Computed values

According to RPBE//r2SCAN+rVV10, the reaction 1/2 O2(g) → O(surface) on O adsorbed on clean Ru(0001), coverage 1.3 nm⁻² (0.76 nm² cell) (remark: r2SCAN+rVV10 missed its lab check) has a mean reaction energy between zero coverage and this coverage of -2.59 eV.